RPBE + dilute-defect thermodynamics predicts that Si on Zr's site in ZrSi2 (Cmcm) (remark: not checked against measurements) has an effective (Arrhenius) formation energy at 300 °C (stoichiometric crystal) of 1.61 eV, an effective (Arrhenius) formation energy at 300 °C (0.2 at.% excess Si) of 0.07 eV and an effective (Arrhenius) formation energy at 300 °C (0.2 at.% excess Zr) of 4.67 eV.

LAK with a full core hole on r2SCAN geometries predicts that an O atom (of a hydroxyl; neighbours Zn at 2.05 Å (which has 4 O), Zn at 2.09 Å (4 O), Zn at 2.13 Å (5 O); H at 0.968 Å; 0.97 Å from the defect) at interstitial H (charge +1; as a hydroxyl; nearest metals Zn at 2.3 Å, Zn at 2.4 Å, Zn at 2.5 Å, Zn at 2.6 Å and Zn at 2.7 Å) in amorphous ternary oxide containing indium and zinc in a mole ratio of 1 to 3 (spectral broadening 1 eV, measured ZnO peak used as the energy calibration standard) (remark: not checked against measurements; a learned potential made the glass) has a peak cross-section of the O K-edge absorption (1st of 2 peaks) of 1.19 Mb and a peak cross-section of the O K-edge absorption (2nd of 2 peaks) of 1.06 Mb.

PBEsol predicts that the band of the Mo-Cl stretch of Cl bonded to Mo (mixed with the motion of the slab's own bonds; one mode per cell) at the reacting site after the step Si-H* + MoO2Cl2 → Si-MoO2Cl* + HCl on Si(110) with a full monolayer of H in on-top sites (1.3 nm² surface cell) (remark: not checked against measurements; a dipole slope is far from the other methods'; the product may have lower forms) has an infrared intensity (per cell, field normal to the surface) of 8.8 km/mol.

rev-vdW-DF2 on r2SCAN+rVV10 geometries gives the reaction Si-O + H2 → Si-H + H-O of one molecule with one Si-O bond in porous OSG low-k dielectric (SiCOH) with Si:CH3 = 3:2 (represented by Si27C18O45H54) (mean of representative bonds, n = 3) (remark: the same calculation in r2SCAN+rVV10 missed its lab check on reaction energies; the glass is a bond-switching model) a reaction energy (from the free gas and the empty glass, negative if favourable) of 1.22 eV.

PBEsol ΔSCF on r2SCAN+rVV10 geometries gives a C atom (in C3H7Cl2Si; bonded to 2 H and 2 C) of the adsorbed product of the step O-H* + Si(nPr)Cl3 → O-Si(nPr)Cl2* + HCl on amorphous SiO2 with a surface OH density of 4.1 nm⁻² (θ = 0.69 nm⁻²) (remark: its lab check passed, but had no case like this; one small patch, and a learned potential made the glass; the surface is metastable, as it has a lower form; the product may have lower forms) a core-level C 1s binding energy (from the vacuum level of the adsorbate-free surface, calibrated to one measured line) of 290.48 eV.

transition-state theory on PBE0-D3(BJ) predicts that the gas-phase reaction Si(nBu)Cl3 → SiHCl3 + C4H8 (C4H8: 1-butene) (remark: not checked against measurements) has a log10 of the high-pressure rate constant in s⁻¹ (200 °C) of -21.1, a log10 of the high-pressure rate constant in s⁻¹ (300 °C) of -15.1 and a log10 of the high-pressure rate constant in s⁻¹ (400 °C) of -10.8.

LAK gives Mo on Hf's site in a stack of monoclinic HfO2(010) between Mo(110) electrodes (N = 9.4×10¹³ cm⁻², 2.2 Å from the electrode's outermost plane at interface 1, site with 1 Mo and 5 O bonds) (remark: one site in one model; includes a wider rearrangement of the stack; not checked against measurements) a formation energy at the electrode's Fermi level (against bcc Mo and hcp Hf) of 3.39 eV.

r²SCAN gives rocksalt Al0.67Sc0.33N co-doped with 8.33% Be on the cation sublattice and 8.33% O on the anion sublattice (relaxed lattice parameters and positions (zero stress), one Al28Sc16Be4N44O4 SQS, no configurational averaging) (remark: the same calculation in HSE06 missed its lab check) a theoretical band gap (counting any defect levels) of 1.94 eV.